Simulation summary

Q: What does GGA-PBE give for Ni8As (I4/mmm)?
A: The shear modulus is 71 GPa and the Young's modulus is 190 GPa.

Q: What does r2SCAN+U give for the plutonium vanadium oxide PuVO4 (I41/a, tetragonal)?
A: The density is 7.87 g/cm³.